DFT results

[RPBE//rev-vdW-DF2] reaction Rh(C2H4)2(Cp)* → Rh(C2H4)2* + (Cp)* on Rh(211) precovered with 1.7 (Cp) per nm², slab area 1.78 × 10⁻¹⁴ cm² per cell (remark: the layer rearranges into a higher form than its reference, and a lower one may exist; an adsorbate's ring lies on the surface, and has nearly left its metal; an adsorbed state may be short-lived; the saddle has no imaginary mode on a rigid slab; the search may have missed a lower arrangement of the layer; the saddle is mainly another motion than the bond's breaking; the reactant is unbound in this method, so this means little; the top lies below the separated reactants or products): activation barrier from the adsorbed reactant = -0.18 eV